Simulation summary

formula & symmetry & functional & remark & result \\
\hline
GaNiMn & I4mm & DFT-r2SCAN & - & volume 13 Å³/atom \\
CoRuF6 & P-1 & r2SCAN+U+rVV10 & - & largest atomic moment 2.62 μB; magnetisation 0.00 T; lead of parallel spins over the best other order -15 meV per magnetic atom \\
Al$_{3}$Cu$_{5}$F$_{24}$ & P2/m & r2SCAN+U & - & bulk modulus 69 GPa \\
TaY$_{2}$S$_{5}$ & Pnma & r2SCAN+rVV10 & the magnetic order is undecided & largest atomic moment 0.50 μB; magnetisation 0.07 T; size of the spin polarisation at Fermi level 96 %; lead of parallel spins over the best other order 2 meV per magnetic atom \\
(120) NiMnZr surface & Amm2 & DFT-r2SCAN & - & surface energy 2.0 J/m2 \\
W$_{2}$Ni$_{2}$SiO$_{10}$ & Cc & r2SCAN+U & - & volume 11 Å³/atom \\
VFeO$_{3}$ & R3c & DFT-HSE06 & - & mean altermagnetic splitting in HSE06 0.046 eV \\
VBi$_{2}$NaO$_{6}$ & Cc & r2SCAN+rVV10 & - & formation energy -1.9 eV/atom \\